First-principles data

F11 Li1 Mn1 Sn2 (C2/m, monoclinic) was studied in PBE+U, where its lattice constant a equals 8.990 Å, its lattice constant b equals 6.705 Å, its lattice constant c equals 7.894 Å and its β of the conventional cell equals 116.8 °.